Relaxed structures from a DFT study of Ti on Se's site in free-standing monolayer InSe

They can include metastable forms and reference structures, such as a clean host or a free molecule. Learned potentials proposed many of the starting structures, and made any amorphous part.

A slab (In72Se71Ti, charge +2, net moment 4 μB), relaxed in rev-vdW-DF2:
144
Lattice="24.2958 0 0 -12.1479 21.0408 0 0 0 21" pbc="T T F"
Se -0.037 2.359 7.617
Se 4.116 2.311 7.665
Se 2.04 5.983 7.668
Se -10.067 19.828 7.665
Se 10.011 19.789 7.668
Se 6.105 5.872 7.819
Se -0.011 9.406 7.813
Se 4.057 9.399 7.827
Se 8.061 16.334 7.827
Se 12.14 16.325 7.819
Se -6.043 19.854 7.81
Se 6.021 19.854 7.814
Se 8.129 2.339 7.865
Se 12.159 2.346 7.899
Se 16.202 2.336 7.899
Se 10.147 5.847 7.883
Se 14.186 5.84 7.909
Se 18.225 5.843 7.919
Se -4.045 9.349 7.899
Se 12.163 9.343 7.896
Se 16.208 9.342 7.909
Se 8.111 9.357 7.867
Se -6.075 12.845 7.899
Se 10.125 12.845 7.867
Se 14.182 12.837 7.883
Se -2.037 12.869 7.874
Se 2.012 12.883 7.853
Se 6.067 12.862 7.85
Se -8.085 16.338 7.866
Se -4.049 16.359 7.866
Se -0.015 16.374 7.869
Se 4.022 16.364 7.853
Se -2.019 19.874 7.866
Se 2.009 19.878 7.874
Se 20.294 2.337 8.009
Se -2 5.804 8.009
In 2.049 3.565 8.714
In 12.109 20.99 8.714
In 6.068 3.517 9.029
In 14.16 17.534 9.029
In -8.088 21.035 9
In 0.064 7.097 9.104
In 4.068 7.056 9.066
In 6.086 10.536 9.147
In 2.022 10.55 9.129
In 4.043 14.031 9.148
In 8.091 14.009 9.147
In -6.06 17.529 9.142
In 6.047 17.521 9.129
In 10.096 17.497 9.066
In 8.058 20.944 9.104
In -4.038 21.031 9.142
In 12.143 0.001 9.177
In -1.914 3.443 9.24
In 10.145 3.522 9.183
In 14.178 3.507 9.204
In 18.201 3.508 9.191
In -4.06 7.031 9.191
In 8.129 7.029 9.155
In 12.163 7.014 9.195
In 16.191 7.017 9.21
In -6.072 10.516 9.204
In -2.019 10.543 9.168
In 10.134 10.514 9.173
In 14.18 10.507 9.195
In -4.053 14.031 9.177
In -0.009 14.04 9.161
In 12.15 13.993 9.156
In 16.195 14.001 9.183
In -2.03 17.537 9.165
In 2.009 17.536 9.161
In 4.033 21.025 9.168
In 1.936 3.717 11.517
In 11.921 21.012 11.517
In -8.077 21.028 11.813
In 8.084 0.004 11.948
In 6.087 3.59 11.854
In 0.044 7.083 11.909
In 4.079 7.058 11.876
In 2.019 10.542 11.94
In -6.085 17.545 11.948
In 6.052 17.528 11.94
In 10.1 17.486 11.876
In 14.107 17.481 11.855
In 8.061 20.968 11.909
In 12.135 0.003 11.984
In 10.117 3.52 11.993
In 14.191 3.503 12.015
In 18.279 3.504 12.002
In -4.018 6.965 12.002
In 8.125 7.03 11.966
In 12.162 7.01 12.006
In 16.203 7.01 12.019
In -6.062 10.506 12.015
In -2.021 10.533 11.976
In 6.081 10.533 11.954
In 10.131 10.516 11.983
In 14.183 10.51 12.006
In -4.059 14.037 11.984
In -0.013 14.039 11.97
In 4.043 14.031 11.956
In 8.091 14.015 11.954
In 12.147 13.996 11.966
In 16.182 14.026 11.993
In -2.044 17.545 11.975
In 2.008 17.539 11.97
In 4.04 21.031 11.976
In -1.395 3.143 12.164
Se 3.79 2.342 13.12
Se 20.46 2.308 13.056
Se -1.892 5.675 13.056
Se 2.049 5.808 13.131
Se 10.167 19.869 13.132
Se -10.256 20.095 13.121
Se 8.002 2.357 13.221
Se 6.045 5.849 13.217
Se 4.041 9.347 13.221
Se 2.019 12.862 13.248
Se -8.164 16.44 13.221
Se 4.043 16.368 13.248
Se 8.099 16.375 13.221
Se 12.129 16.388 13.218
Se -6.137 19.908 13.223
Se 12.134 2.338 13.284
Se 16.249 2.323 13.278
Se 10.115 5.849 13.287
Se 14.183 5.837 13.308
Se 18.257 5.824 13.294
Se -4.01 9.314 13.278
Se 16.209 9.346 13.308
Se 0.013 9.358 13.26
Se 8.089 9.353 13.264
Se 12.148 9.351 13.29
Se -6.081 12.87 13.284
Se -2.033 12.865 13.271
Se 6.067 12.862 13.254
Se 10.117 12.866 13.264
Se 14.164 12.863 13.287
Se -4.084 16.388 13.266
Se -0.02 16.377 13.264
Se -2.062 19.891 13.266
Se 2.015 19.876 13.271
Se 6.075 19.858 13.26
Ti 1.303 1.586 13.383

A slab (In72Se71Ti, charge +1, net moment 3 μB), relaxed in r2SCAN+rVV10:
144
Lattice="24.0428 0 0 -12.0214 20.8217 0 0 0 21" pbc="T T F"
Se -0.055 2.345 7.554
Se 4.043 2.304 7.698
Se 2.004 5.9 7.68
Se -9.992 19.638 7.698
Se 9.917 19.606 7.68
Se 6.03 5.803 7.828
Se -0.014 9.293 7.816
Se 4.012 9.293 7.825
Se 1.989 12.745 7.848
Se 6.004 12.728 7.847
Se 3.982 16.197 7.848
Se 7.982 16.171 7.825
Se 12.015 16.168 7.828
Se -5.991 19.654 7.804
Se 5.97 19.658 7.815
Se 8.025 2.324 7.872
Se 12.03 2.325 7.895
Se 16.047 2.321 7.889
Se 20.082 2.328 7.872
Se -1.993 5.737 7.872
Se 10.037 5.787 7.884
Se 14.044 5.781 7.905
Se 18.046 5.776 7.879
Se -4.005 9.234 7.889
Se 12.036 9.246 7.895
Se 16.04 9.239 7.905
Se 8.025 9.257 7.867
Se -6.016 12.711 7.895
Se -2.019 12.735 7.864
Se 10.02 12.714 7.867
Se 14.032 12.706 7.884
Se -8.018 16.18 7.872
Se -4.014 16.193 7.862
Se -0.017 16.204 7.864
Se -2.006 19.672 7.862
Se 1.986 19.673 7.863
In 23.986 0.017 8.743
In 1.96 3.51 8.743
In 4.003 0.002 8.991
In 5.98 3.478 9.05
In 14.003 17.374 9.05
In 8.031 6.948 9.138
In -0.001 6.973 9.063
In 4 6.967 9.051
In -2.006 10.422 9.136
In 1.991 10.427 9.106
In 6.014 10.423 9.126
In -0.013 13.89 9.137
In 3.998 13.886 9.125
In 8.006 13.872 9.126
In 12.023 13.862 9.138
In 9.991 17.344 9.051
In -6.009 17.357 9.12
In -2.014 17.358 9.142
In 1.989 17.359 9.136
In 5.99 17.354 9.105
In -4.011 20.818 9.12
In 3.996 20.818 9.136
In 7.986 20.806 9.063
In 12.016 0.003 9.152
In -1.922 3.423 9.195
In 10.03 3.48 9.164
In 14.046 3.467 9.176
In 18.07 3.463 9.152
In -3.982 6.911 9.152
In 12.041 6.936 9.175
In 16.057 6.924 9.18
In -5.998 10.394 9.176
In 10.028 10.405 9.154
In 14.039 10.396 9.175
In -4.012 13.884 9.152
In 16.026 13.865 9.164
In 23.792 0.069 11.518
In 1.82 3.653 11.518
In 4.009 -0.001 11.775
In 5.979 3.536 11.846
In 4.012 6.972 11.837
In 9.993 17.332 11.837
In 13.952 17.347 11.847
In 7.989 0.007 11.904
In 12.009 0.005 11.937
In 16.025 0 11.921
In 18.161 3.453 11.936
In -3.928 6.837 11.936
In 8.029 6.948 11.926
In -0.005 6.975 11.852
In -2.005 10.414 11.922
In 1.991 10.423 11.892
In 6.011 10.42 11.911
In 10.027 10.405 11.94
In -4.017 13.889 11.937
In -0.016 13.889 11.923
In 3.997 13.887 11.911
In 8.007 13.876 11.911
In 12.023 13.864 11.926
In -6.03 17.37 11.904
In -2.026 17.364 11.929
In 1.988 17.361 11.923
In 5.994 17.356 11.892
In 7.982 20.809 11.851
In -1.446 3.148 11.996
In 10.007 3.478 11.951
In 14.066 3.462 11.963
In 12.044 6.931 11.962
In 16.077 6.912 11.968
In -5.983 10.38 11.963
In 14.045 10.396 11.962
In 16.016 13.887 11.951
Se 3.749 2.33 13.046
Se -10.161 19.88 13.046
Se 20.259 2.284 13.098
Se -1.867 5.604 13.099
Se 2.007 5.756 13.077
Se 10.044 19.676 13.077
Se 7.915 2.332 13.167
Se 12.016 2.317 13.216
Se 16.111 2.308 13.198
Se 18.095 5.747 13.237
Se 5.973 5.793 13.166
Se 10.011 5.787 13.226
Se 14.051 5.775 13.237
Se -3.961 9.186 13.198
Se 0.006 9.246 13.181
Se 3.995 9.247 13.161
Se 16.049 9.236 13.237
Se 8.004 9.255 13.202
Se 12.026 9.252 13.229
Se -6.016 12.727 13.216
Se -2.014 12.727 13.206
Se 1.995 12.725 13.185
Se 6.003 12.729 13.192
Se 10.012 12.733 13.202
Se 14.019 12.729 13.226
Se -4.046 16.219 13.202
Se -0.021 16.207 13.199
Se 4.002 16.201 13.185
Se 8.014 16.209 13.161
Se 11.995 16.223 13.166
Se -8.08 16.271 13.167
Se -6.082 19.706 13.164
Se -2.043 19.686 13.202
Se 1.996 19.673 13.206
Se 6.021 19.664 13.181
Ti 1.2 1.62 13.446

A slab (In72Se71Ti, charge +1, net moment 3 μB), relaxed in rev-vdW-DF2:
144
Lattice="24.2958 0 0 -12.1479 21.0408 0 0 0 21" pbc="T T F"
Se -0.073 2.38 7.546
Se 4.09 2.32 7.699
Se 2.02 5.977 7.688
Se -10.088 19.845 7.699
Se 10.007 19.81 7.687
Se 6.095 5.869 7.844
Se -0.017 9.392 7.837
Se 4.054 9.395 7.845
Se 8.064 16.339 7.844
Se 12.137 16.334 7.843
Se -6.053 19.86 7.83
Se 6.03 19.866 7.836
Se 8.115 2.345 7.892
Se 12.157 2.35 7.918
Se 16.214 2.347 7.913
Se 20.295 2.358 7.899
Se -2.018 5.793 7.899
Se 10.143 5.849 7.908
Se 14.19 5.843 7.931
Se 18.233 5.838 7.906
Se -4.048 9.333 7.913
Se 12.161 9.344 7.921
Se 16.207 9.337 7.931
Se 8.109 9.356 7.892
Se -6.079 12.844 7.919
Se 10.125 12.847 7.892
Se 14.179 12.839 7.908
Se -2.041 12.869 7.888
Se 2.011 12.879 7.871
Se 6.067 12.862 7.872
Se -8.096 16.347 7.892
Se -4.054 16.362 7.885
Se -0.016 16.374 7.887
Se 4.024 16.367 7.87
Se -2.025 19.877 7.885
Se 2.007 19.88 7.887
In 24.235 0.021 8.731
In 1.976 3.549 8.731
In 4.044 0.003 9.026
In 6.042 3.514 9.06
In -0.009 7.047 9.098
In 4.039 7.043 9.08
In 2.01 10.537 9.141
In 6.052 17.538 9.141
In 10.093 17.528 9.08
In 14.15 17.557 9.06
In 8.065 21.031 9.097
In 12.144 0.003 9.191
In 10.139 3.519 9.202
In 14.194 3.505 9.215
In 18.26 3.5 9.19
In -4.024 6.984 9.19
In 8.117 7.023 9.176
In 12.168 7.01 9.215
In 16.224 6.998 9.221
In -6.062 10.503 9.216
In -2.028 10.531 9.175
In 6.076 10.532 9.166
In 10.133 10.515 9.195
In 14.185 10.505 9.215
In -4.054 14.029 9.191
In -0.013 14.035 9.175
In 4.04 14.033 9.163
In 8.089 14.019 9.166
In 12.149 14.006 9.176
In 16.195 14.008 9.202
In -6.068 17.537 9.159
In -2.033 17.539 9.18
In 2.011 17.541 9.174
In -4.05 21.034 9.159
In 4.038 21.038 9.175
In -1.94 3.458 9.259
In 24.049 0.114 11.535
In 1.803 3.663 11.535
In -8.087 21.034 11.837
In 6.051 3.575 11.883
In -0.007 7.043 11.908
In 4.047 7.037 11.887
In 2.011 10.531 11.95
In 6.058 17.54 11.949
In 10.102 17.525 11.887
In 14.102 17.52 11.883
In 8.07 21.032 11.907
In 8.079 0.004 11.965
In 12.139 0.004 11.997
In 16.197 0.001 11.982
In 10.113 3.516 12.011
In 14.211 3.499 12.025
In 18.346 3.491 11.997
In -3.974 6.914 11.997
In 8.112 7.021 11.985
In 12.169 7.005 12.024
In 16.243 6.987 12.03
In -6.048 10.491 12.025
In -2.026 10.52 11.982
In 6.071 10.528 11.972
In 10.131 10.516 12.004
In 14.19 10.506 12.024
In -4.057 14.033 11.997
In -0.014 14.034 11.983
In 4.04 14.033 11.97
In 8.091 14.026 11.972
In 12.148 14.012 11.985
In 16.184 14.031 12.011
In -6.088 17.549 11.965
In -2.044 17.545 11.989
In 2.012 17.543 11.982
In -1.46 3.18 12.104
Se 3.779 2.345 13.131
Se 2.024 5.791 13.123
Se 10.17 19.899 13.122
Se -10.265 20.102 13.13
Se 20.457 2.306 13.184
Se 7.996 2.357 13.236
Se -1.892 5.678 13.184
Se 6.03 5.848 13.231
Se 4.034 9.336 13.231
Se -8.167 16.445 13.236
Se 8.104 16.387 13.23
Se 12.123 16.401 13.231
Se -6.135 19.907 13.24
Se 12.141 2.34 13.292
Se 16.275 2.331 13.274
Se 10.114 5.848 13.3
Se 14.196 5.836 13.314
Se 18.281 5.81 13.312
Se -4.005 9.287 13.274
Se 0.008 9.339 13.252
Se 16.216 9.335 13.314
Se 8.086 9.351 13.277
Se 12.15 9.35 13.306
Se -6.08 12.863 13.292
Se -2.033 12.859 13.28
Se 2.018 12.857 13.259
Se 6.066 12.863 13.265
Se 10.117 12.87 13.277
Se 14.165 12.865 13.301
Se -4.084 16.386 13.277
Se -0.018 16.375 13.273
Se 4.047 16.372 13.258
Se -2.06 19.891 13.277
Se 2.02 19.879 13.279
Se 6.089 19.871 13.252
Ti 1.295 1.59 13.454

A slab (In72Se71Ti, net moment 2 μB), relaxed in rev-vdW-DF2:
144
Lattice="24.2958 0 0 -12.1479 21.0408 0 0 0 21" pbc="T T F"
Se -0.004 2.34 7.643
Se 2.017 5.969 7.638
Se 10.011 19.816 7.638
Se 4.075 2.333 7.679
Se -10.106 19.852 7.678
Se 8.116 2.346 7.847
Se 10.151 5.845 7.85
Se 6.093 5.861 7.796
Se -0.019 9.38 7.806
Se 4.053 9.4 7.778
Se 8.113 9.352 7.819
Se 10.13 12.845 7.819
Se 14.187 12.834 7.85
Se -2.046 12.867 7.843
Se 2.003 12.881 7.816
Se 6.062 12.865 7.795
Se -8.097 16.345 7.847
Se 8.058 16.338 7.778
Se 12.143 16.34 7.796
Se -4.064 16.369 7.844
Se -0.025 16.38 7.84
Se 4.019 16.372 7.816
Se -6.077 19.874 7.815
Se -2.035 19.883 7.844
Se 2.007 19.886 7.843
Se 6.04 19.874 7.806
Se 16.238 2.347 7.884
Se 12.166 2.35 7.875
Se 20.342 2.357 7.922
Se -1.994 5.752 7.922
Se 14.208 5.837 7.887
Se 18.261 5.822 7.889
Se -4.037 9.311 7.884
Se 12.173 9.337 7.858
Se 16.222 9.325 7.887
Se -6.076 12.836 7.875
In 2.016 3.585 8.858
In 12.076 21.009 8.857
In 4.006 0.025 9.008
In 6.032 3.503 9.026
In 4.024 7.041 9.018
In 10.087 17.542 9.017
In -10.141 17.572 9.026
In 8.086 0.002 9.124
In 12.139 0.004 9.144
In 0.02 7.03 9.085
In 8.114 7.019 9.11
In -2.023 10.527 9.137
In 2.013 10.534 9.088
In 6.077 10.534 9.088
In 10.136 10.513 9.12
In -4.057 14.033 9.144
In -0.017 14.037 9.122
In 4.04 14.033 9.098
In 8.089 14.018 9.088
In 12.151 14.011 9.11
In -6.082 17.544 9.124
In -2.043 17.544 9.134
In 2.007 17.544 9.122
In 6.057 17.538 9.087
In 4.044 21.036 9.137
In 8.094 21.016 9.085
In 10.137 3.517 9.152
In 14.208 3.498 9.173
In 18.293 3.483 9.183
In -3.993 6.964 9.183
In 12.176 7.004 9.155
In 16.246 6.986 9.181
In -6.048 10.494 9.173
In 14.195 10.501 9.155
In 16.196 14.01 9.152
In -1.872 3.419 9.333
In 23.959 0.139 11.652
In 1.736 3.729 11.653
In 4.015 0.02 11.826
In 5.991 3.57 11.848
In 4.054 7.078 11.822
In 10.07 17.498 11.822
In 14.076 17.575 11.848
In 8.059 0.019 11.928
In 0.013 7.048 11.901
In 8.112 7.019 11.916
In -2.027 10.529 11.942
In 2.016 10.539 11.896
In 6.08 10.541 11.892
In 10.137 10.513 11.927
In -4.066 14.042 11.95
In -0.022 14.041 11.929
In 4.038 14.034 11.905
In 8.084 14.011 11.892
In 12.15 14.013 11.916
In 2.002 17.546 11.929
In 6.054 17.532 11.896
In -6.11 17.559 11.928
In -2.059 17.554 11.943
In 4.041 21.038 11.942
In 8.075 21.013 11.901
In 12.127 0.007 11.95
In 10.099 3.517 11.96
In 14.216 3.493 11.981
In 18.375 3.47 11.99
In -3.941 6.9 11.99
In 12.175 7.001 11.963
In 16.261 6.977 11.99
In -6.041 10.49 11.981
In 14.197 10.503 11.963
In 16.177 14.044 11.959
In -1.34 3.111 12.186
Se 2.085 5.921 13.147
Se 10.087 19.782 13.147
Se 3.814 2.346 13.177
Se 12.133 2.344 13.24
Se 16.267 2.325 13.24
Se 20.461 2.283 13.182
Se 7.985 2.375 13.186
Se -1.87 5.687 13.182
Se 6.036 5.869 13.164
Se 10.117 5.855 13.239
Se -4.003 9.297 13.24
Se 12.153 9.349 13.238
Se 0.011 9.374 13.212
Se 4.059 9.379 13.169
Se 8.091 9.357 13.199
Se -6.087 12.868 13.24
Se -2.04 12.874 13.232
Se 2.015 12.871 13.199
Se 6.065 12.863 13.197
Se 10.115 12.862 13.199
Se 14.16 12.858 13.239
Se 8.079 16.343 13.169
Se -8.187 16.445 13.186
Se -4.095 16.392 13.231
Se -0.029 16.382 13.22
Se 4.034 16.367 13.199
Se 12.108 16.385 13.164
Se -6.147 19.914 13.197
Se -2.071 19.898 13.231
Se 2.003 19.877 13.232
Se 6.06 19.851 13.212
Se -10.248 20.071 13.177
Se 14.198 5.836 13.262
Se 18.288 5.806 13.286
Se 16.218 9.333 13.262
Ti 1.33 1.57 13.362

A slab (In72Se71Ti, charge -1, net moment 1 μB), relaxed in rev-vdW-DF2:
144
Lattice="24.2958 0 0 -12.1479 21.0408 0 0 0 21" pbc="T T F"
Se 4.118 2.294 7.598
Se -0.054 2.369 7.598
Se 2.003 6.012 7.573
Se -10.052 19.835 7.598
Se 9.968 19.807 7.573
Se 8.126 2.342 7.847
Se 6.085 5.849 7.792
Se 10.151 5.845 7.848
Se -0.029 9.372 7.815
Se 4.052 9.401 7.772
Se 8.108 9.352 7.819
Se 10.128 12.85 7.819
Se 14.186 12.835 7.848
Se 2.003 12.878 7.816
Se 6.064 12.864 7.8
Se -8.089 16.339 7.847
Se 8.057 16.338 7.772
Se -4.053 16.36 7.848
Se -0.019 16.376 7.849
Se 4.021 16.374 7.816
Se 12.15 16.353 7.792
Se -6.072 19.871 7.842
Se -2.022 19.877 7.848
Se 6.041 19.887 7.814
Se 12.175 2.349 7.884
Se 16.254 2.354 7.912
Se 14.21 5.838 7.904
Se 18.265 5.82 7.924
Se -4.035 9.295 7.912
Se 12.17 9.339 7.863
Se 16.221 9.322 7.904
Se -6.07 12.83 7.884
Se -2.044 12.855 7.859
Se 2.018 19.89 7.859
Se 20.412 2.406 8.033
Se -2.001 5.668 8.033
In 2.028 3.583 8.731
In 12.084 21 8.731
In 3.985 0.037 9.007
In 6.012 3.481 9.015
In 3.996 7.025 9.001
In -10.132 17.601 9.015
In 10.086 17.575 9.001
In 8.097 0 9.127
In 0.012 7.004 9.089
In 8.101 7.011 9.102
In 2.008 10.523 9.083
In 6.067 10.529 9.09
In 10.13 10.517 9.119
In -0.014 14.031 9.129
In 4.039 14.033 9.096
In 8.088 14.029 9.09
In 12.152 14.027 9.102
In -6.075 17.535 9.127
In -2.038 17.542 9.142
In 2.015 17.544 9.129
In 6.064 17.548 9.083
In 8.113 21.036 9.089
In 12.146 0.003 9.154
In 16.206 0.002 9.16
In 10.139 3.515 9.152
In 14.217 3.496 9.187
In 18.32 3.48 9.228
In -3.977 6.942 9.228
In 12.171 7.003 9.16
In 16.253 6.982 9.204
In -6.042 10.488 9.187
In -2.021 10.512 9.16
In 14.193 10.506 9.16
In -4.053 14.027 9.154
In 16.198 14.01 9.152
In -1.751 3.349 9.632
In -0.104 0.271 11.511
In 1.737 3.462 11.511
In 3.996 0.031 11.845
In 5.927 3.533 11.844
In 3.991 7.017 11.808
In 10.091 17.583 11.807
In 14.077 17.649 11.844
In 8.069 0.018 11.928
In 20.274 0.001 11.904
In 0.013 6.989 11.904
In 8.087 7.008 11.907
In 2.01 10.524 11.891
In 6.061 10.524 11.893
In 10.123 10.521 11.926
In -0.015 14.033 11.936
In 4.04 14.033 11.902
In 8.089 14.037 11.893
In 12.147 14.041 11.907
In 2.012 17.544 11.936
In 6.064 17.546 11.891
In -6.104 17.551 11.928
In 12.134 0.005 11.961
In 16.214 0.002 11.966
In 10.081 3.515 11.957
In 14.198 3.492 11.995
In 18.345 3.481 12.034
In -3.966 6.92 12.034
In 12.158 7.004 11.967
In 16.249 6.984 12.012
In -6.048 10.506 11.995
In -2.018 10.505 11.966
In 14.186 10.517 11.967
In -4.06 14.037 11.961
In 16.169 14.06 11.957
In -2.054 17.551 11.95
In -1.244 3.056 12.796
Se 2.056 5.744 13.052
Se 6.013 5.852 13.136
Se 12.111 16.414 13.136
Se 10.226 19.895 13.052
Se 12.111 2.344 13.246
Se 7.97 2.377 13.171
Se 10.098 5.856 13.235
Se 0.03 9.345 13.212
Se 4.042 9.338 13.153
Se 8.082 9.35 13.193
Se 12.139 9.357 13.237
Se -6.098 12.887 13.247
Se -2.031 12.867 13.239
Se 2.024 12.861 13.197
Se 6.07 12.861 13.187
Se 10.117 12.874 13.193
Se 14.15 12.875 13.235
Se -4.087 16.387 13.238
Se -0.02 16.377 13.223
Se 4.047 16.364 13.197
Se 8.107 16.379 13.153
Se -8.197 16.457 13.17
Se 6.094 19.849 13.212
Se -6.136 19.908 13.177
Se -2.063 19.894 13.239
Se 2.014 19.873 13.239
Se 3.882 2.298 13.296
Se 16.227 2.326 13.271
Se 20.35 2.263 13.272
Se -1.908 5.793 13.272
Se 14.175 5.841 13.271
Se 18.256 5.825 13.331
Se -4.024 9.332 13.271
Se 16.201 9.351 13.271
Se -10.172 20.037 13.296
Ti 1.397 1.532 13.427

A slab (In72Se71Ti, charge -2), relaxed in rev-vdW-DF2:
144
Lattice="24.2958 0 0 -12.1479 21.0408 0 0 0 21" pbc="T T F"
Se 9.959 19.679 7.229
Se -9.79 19.757 7.497
Se -0.023 2.444 7.719
Se 4.071 2.371 7.882
Se 12.185 16.37 7.945
Se -5.962 19.864 7.937
Se 8.156 2.346 7.974
Se 12.197 2.341 8.048
Se 20.264 2.446 7.998
Se -2.024 5.837 8.018
Se 2.007 5.786 8.002
Se 6.083 5.869 7.975
Se 10.144 5.864 8.028
Se 0.008 9.344 8.023
Se 4.044 9.328 8.039
Se 8.101 9.372 8.037
Se 12.156 9.369 8.049
Se 6.066 12.849 8.049
Se -6.059 12.854 8.043
Se 10.12 12.879 8.017
Se 14.185 12.867 8.017
Se -3.992 16.347 8.004
Se -8.066 16.353 8.009
Se -1.935 19.868 8.029
Se 16.23 2.316 8.142
Se 14.191 5.847 8.072
Se 18.219 5.843 8.08
Se -4.048 9.342 8.065
Se 16.202 9.363 8.065
Se -2.002 12.846 8.052
Se 2.043 12.862 8.054
Se 0.048 16.368 8.071
Se 4.086 16.406 8.109
Se 8.018 16.355 8.06
Se 2.145 19.892 8.148
Se 6.26 19.972 8.192
In 12.18 20.838 8.268
In 10.119 17.724 8.989
In 4.08 0.025 9.103
In -10.105 17.685 9.146
In 6.066 3.497 9.211
In 8.161 0.013 9.268
In 12.218 0.009 9.349
In 20.746 0.117 9.254
In 10.15 3.511 9.301
In 3.998 6.945 9.291
In -4.003 6.973 9.34
In 0 6.966 9.3
In 8.086 7.013 9.297
In 12.16 7.023 9.334
In -6.054 10.519 9.35
In -2.001 10.49 9.334
In 2.019 10.5 9.323
In 6.049 10.505 9.331
In 10.122 10.546 9.32
In 14.181 10.545 9.334
In -8.086 14.038 9.312
In -4.026 14.024 9.321
In 0.018 14.019 9.344
In 4.061 14.044 9.347
In 8.09 14.03 9.33
In 12.155 14.064 9.277
In -6.026 17.548 9.251
In -1.994 17.535 9.324
In 1.951 3.381 9.357
In 14.207 3.506 9.374
In 18.293 3.492 9.39
In 16.222 7.018 9.361
In 2.055 17.543 9.396
In 6.094 17.64 9.418
In 16.352 0.003 9.479
In -1.947 3.47 9.462
In 23.367 0.369 10.77
In 4.063 0.083 11.939
In 10.114 17.718 11.861
In 6.073 3.512 12.014
In -6.075 17.565 12.05
In -10.218 17.816 11.982
In 8.095 0.022 12.073
In 10.133 3.516 12.106
In 3.947 6.846 12.097
In -0.012 6.864 12.107
In 20.293 6.924 12.149
In 8.075 7.02 12.103
In 12.145 7.039 12.139
In 1.997 10.447 12.129
In -2.011 10.458 12.142
In 6.032 10.486 12.139
In 10.112 10.566 12.127
In 14.168 10.574 12.141
In -4.051 14.024 12.128
In -8.13 14.11 12.113
In 8.085 14.069 12.128
In 12.138 14.107 12.077
In -2.041 17.529 12.132
In 12.124 0.005 12.152
In 1.615 2.88 12.219
In 14.17 3.513 12.176
In 18.243 3.504 12.199
In 16.203 7.033 12.166
In -6.068 10.533 12.156
In -0.008 13.994 12.151
In 4.022 13.997 12.15
In 2.006 17.517 12.203
In 5.993 17.601 12.231
In 7.777 20.994 12.171
In 4.038 21.012 12.296
In -1.724 3.079 12.44
Se 12.1 16.528 13.221
Se -10.278 20.239 13.194
Ti -0.164 0.734 13.292
Se 4.124 2.327 13.303
Se 1.962 5.539 13.274
Se -8.205 16.526 13.275
Se 8.185 16.476 13.293
Se -6.114 19.901 13.301
Se 10.225 20.022 13.334
Se 12.123 2.348 13.441
Se 8.099 2.355 13.354
Se -2.012 5.712 13.402
Se 6.071 5.817 13.368
Se 10.109 5.861 13.397
Se 14.155 5.875 13.444
Se 4.02 9.242 13.381
Se -4.055 9.321 13.417
Se -0.002 9.251 13.407
Se 8.1 9.361 13.404
Se 12.138 9.393 13.416
Se 16.177 9.396 13.439
Se -2.043 12.823 13.418
Se 2.008 12.795 13.427
Se 6.077 12.849 13.421
Se -6.11 12.911 13.41
Se 10.137 12.922 13.401
Se 14.143 12.939 13.405
Se -0.044 16.334 13.446
Se -4.09 16.373 13.397
Se -2.07 19.873 13.408
Se 20.164 2.316 13.522
Se 16.164 2.366 13.492
Se 18.207 5.872 13.46
Se 4.009 16.296 13.483
Se 1.938 19.855 13.491
Se 5.844 19.747 13.771
